* tetragonal Nb1 Sn1 Ti2 (P4/mmm): RPA@r²SCAN ΔE$_{f}$ -0.31 eV per atom
* orthorhombic Cu1 Ru2 Sc3 (Cmmm): PET-OMat-S (machine-learned potential) ΔE$_{f}$ -0.48 eV per atom
* cubic Hf2 Rh1 Ru1 (Fm$\bar{3}$m): RPA@r²SCAN ΔE$_{f}$ -0.81 eV per atom
* orthorhombic Ba6 O3 Se5 Zr1 (Fmm2): r²SCAN+D3(BJ)-ATM (remark: doubtful: it includes the strain energy of another functional's geometry) ΔE$_{f}$ -2.47 eV per atom